Within r2SCAN, tetragonal ordered Sr1.5Ca0.5Cu [P4/mmm] is found to have an E_f of 0.07 eV/atom.